Compound & Symmetry & System & Functional & Mean outward shift of the defect site's first shell of neighbours [Å] & Largest shift of a host atom [Å] \\
\hline
Y₂ZnS₄ thiospinel & - & neutral yttrium on the zinc site (YZn), 28-atom cell & r²SCAN & 0.165 & 0.166 \\
YHf2Zr & Pmm2 & neutral Hf-on-Zr antisite, 32-atom cell & r²SCAN & -0.010 & 0.017 \\
hexagonal WMo₃N₄ & P6̄m2 & neutral molybdenum vacancy defect (VMo) (site 2 of 2), 32-atom cell & r²SCAN & 0.000 & 0.103 \\
monoclinic SnSi₇ & Pm & neutral silicon vacancy defect (VSi) (site 2 of 7), under -1% of biaxial strain in the (001) plane ({10-10} on the underlying hexagonal axes), 32-atom cell & GGA-PBEsol & -0.564 & 2.013 \\
orthorhombic GeSi₉ & Imm2 & neutral silicon vacancy defect (VSi) (site 3 of 5), 30-atom cell & GGA-PBEsol & -0.464 & 1.143 \\
trigonal MgCdZn₂O₄ & P3m1 & neutral zinc on the cadmium site (ZnCd), 32-atom cell & DFT-LDA & -0.174 & 0.234 \\
Ga5AlP3As3 & Pm & neutral P vacancy (site 1 of 3), 24-atom cell & GGA-PBE & -0.206 & 0.468 \\
orthorhombic GaAlP₂ & Pmn2₁ & neutral aluminum vacancy defect (VAl), 32-atom cell & GGA-PBE & -0.057 & 0.060 \\
GaAlN2 & P3m1 & neutral Al vacancy, 36-atom cell & GGA-PBEsol & 0.227 & 0.233 \\
tetragonal Hf₃ZrO₈ & P4̄2m & neutral zirconium vacancy defect (VZr), 48-atom cell & r²SCAN & 0.264 & 1.327 \\
InGaPAs & R3m & neutral P vacancy, 28-atom cell & GGA-PBE & -0.198 & 0.412 \\
rhombohedral AlLaO₃ & R3̄c & neutral oxygen vacancy defect (VO), 40-atom cell & GGA-PBEsol & 0.001 & 0.094 \\
trigonal HfSSe & P3m1 & neutral sulfur vacancy defect (VS) (site 1 of 4), 36-atom cell & PBE+D3(BJ) & 0.341 & 0.359 \\
α-TiPt & - & neutral platinum vacancy defect (VPt), 32-atom cell & r²SCAN & -0.032 & 0.127 \\
orthorhombic GeSi₃O₈ & Pmmm & neutral oxygen vacancy defect (VO) (site 4 of 4), 36-atom cell & GGA-PBE & -0.017 & 0.086 \\
MgZn5O6 & P3m1 & neutral Zn vacancy (site 5 of 5), 36-atom cell & GGA-PBEsol & 0.238 & 0.241 \\
SiC & P63/mmc & neutral C vacancy, 48-atom cell & GGA-PBE & 0.060 & 0.060 \\
monoclinic MnNiP₂S₆ & C2 & neutral manganese on the phosphorus site (MnP), 30-atom cell & rev-vdW-DF2 & -0.042 & 0.609 \\
triclinic InGa₂Sb₃ & P1 & neutral antimony vacancy defect (VSb) (site 3 of 6), 24-atom cell & GGA-PBEsol & -0.334 & 0.812 \\
trigonal MgZnO₂ & P3m1 & neutral magnesium vacancy defect (VMg), 36-atom cell & GGA-PBEsol & 0.225 & 0.332 \\
tetragonal HfZr₃O₈ & I4̄2m & neutral zirconium vacancy defect (VZr) (site 2 of 2), 24-atom cell & GGA-PBE & 0.127 & 0.194 \\
trigonal Ti₂SSe₃ & P3m1 & neutral sulfur vacancy defect (VS), 24-atom cell & PBE+D3(BJ) & 0.163 & 0.166 \\
rhombohedral GeSb₂Se₄ & R3m & neutral germanium vacancy defect (VGe), 28-atom cell & rev-vdW-DF2 & -0.005 & 0.210 \\
2H-LiNbS₂ & P6₃/mmc & neutral niobium vacancy defect (VNb), 32-atom cell & GGA-PBE & 0.020 & 0.114 \\
NaLiTa2O6 & R3 & neutral Na-on-Li antisite, 40-atom cell & GGA-PBE & 0.071 & 0.122 \\
hexagonal NbWS₄ & P6̄m2 & neutral niobium on the tungsten site (NbW), 24-atom cell & PBE+D3(BJ) & 0.030 & 0.032 \\
ZnCr2Se4 & Fd-3m & neutral Zn vacancy, 28-atom cell & r²SCAN & -0.036 & 0.071 \\
tetragonal NbSi₂C₃ & I4̄m2 & neutral carbon vacancy defect (VC) (next to 2 Nb and 2 Si), 30-atom cell & r²SCAN & -0.127 & 0.244 \\
In2GaAlO6 & P-6m2 & neutral Al-on-In antisite, 30-atom cell & GGA-PBEsol & -0.190 & 0.192 \\
monoclinic SbAs₇ & Pm & neutral arsenic vacancy defect (VAs) (site 4 of 7), 64-atom cell & PBE+D3(BJ) & -0.102 & 0.387 \\
monoclinic Ge₄Si & C2/m & neutral germanium vacancy defect (VGe) (site 1 of 4), 30-atom cell & GGA-PBE & -0.295 & 0.371 \\
orthorhombic PtPdGe₂ & Pmn2₁ & neutral palladium vacancy defect (VPd), 32-atom cell & GGA-PBEsol & -0.080 & 0.224 \\